DFT results

Hf2ZrTiO8 (I-4)
functional: DFT (PBE)
mixing energy relative to Zr3TiO8 and Hf3TiO8 in the I-42m structure: 1.353 meV/atom

HfZr2TiO8 (I-42m)
functional: PBE0
remark: doubtful: it includes the strain energy of another functional's geometry
mixing energy relative to Zr3TiO8 and Hf3TiO8 in the I-42m structure: 0.190 meV/atom